DFT results

Formula	Space group	Case	Method	Remark	Result	lab value
AgCu3O2	P2	-	MACE-MPA-0+D3(BJ) (machine-learned potential)	-	formation energy -0.34 eV/atom	-
Be₃Cd₂STe₄	Cm, monoclinic	-	PBEsol+D3(BJ)	doubtful: it includes the strain energy of another functional's geometry	energy of mixing from Be5STe4 and Cd5STe4 in the Imm2 structure 39.97 meV/atom	-
Pd2Co5NiGe4	Fmm2	-	DFT-PBEsol	-	lowest optical phonon at the zone centre (negative if imaginary) 43.75 cm⁻¹	-
stannite Cu₂HgGeS₄	-	+1% biaxial strain in the (110) plane	PBE0	-	calculated smallest direct gap 1.752 eV	unstrained Cu2HgGeS4 (high-temperature orthorhombic, Pmn21): band gap 1.6 eV
MgPt₂Co	C2/m, monoclinic	-	DFT-r2SCAN	-	volume 14.4 Å³/atom	-
Y₂ScGaN₄	Pmmm, orthorhombic	-	PET-MAD-S 1.6 (machine-learned potential)	-	formation energy -1.44 eV/atom	-
Ti6PtSn2	P-62m	-	optB88-vdW	-	density of states within about 0.2 eV of the Fermi level 0.990 states/eV per atom	-
B₄AlN₂As₃	R3m, rhombohedral	-	WC	-	density of states within about 0.2 eV of the Fermi level 0.059 states/eV per atom	-
CrCu₅	P4/mmm, tetragonal	-	AM05	not the ground state; doubtful	density of states within about 0.2 eV of the Fermi level 0.513 states/eV per atom	-
SrWO₄	Cmc2₁, orthorhombic	-	DFT-PBEsol	-	energy relative to the I41/a structure 55.14 meV/atom	-
Zr2Ti2PbAs	I4mm	-	WC	-	density of states within about 0.2 eV of the Fermi level 0.848 states/eV per atom	-
InGa₅P₃Sb₃	P3m1, trigonal	-	DFT-PBEsol	-	volume 25.1 Å³/atom	-
MnNi₄	Immm, orthorhombic	-	MEAM (force field)	without LO-TO splitting	highest zone-center phonon frequency 300 cm-1	-
CsLaIn₂I₆	R3, rhombohedral	+0.8% biaxial strain in the (0001) plane	DFT-PBEsol	-	volume 48.5 Å³/atom	-
Ga₂Te₃	I4₁md, tetragonal	+0.75% biaxial strain in the (001) plane	DFT-PBEsol	-	lowest optical phonon at the zone centre (negative if imaginary) 26.14 cm⁻¹	-
HfZrPd₃Ag	Imm2, orthorhombic	-	DFT-PBEsol	-	bulk modulus 165 GPa	-